{"compound": "NiPtSi", "space_group": "No. 189", "method": "DFT-PBEsol", "remark": "doubtful: the cell and its end members may not have kept one structure", "energy of mixing from Pt2Si and Ni2Si in the P-62m structure [meV/atom]": 27.15}
{"compound": "Ni₅PtSi₃", "space_group": "No. 38", "method": "DFT-PBEsol", "remark": "doubtful: the cell and its end members may not have kept one structure", "energy of mixing from Pt2Si and Ni2Si in the P-62m structure [meV/atom]": 25.64}
{"compound": "Ni₂Pt₄Si₃", "space_group": "No. 38", "method": "DFT-PBEsol", "remark": "doubtful: the cell and its end members may not have kept one structure", "energy of mixing from Pt2Si and Ni2Si in the P-62m structure [meV/atom]": 22.59}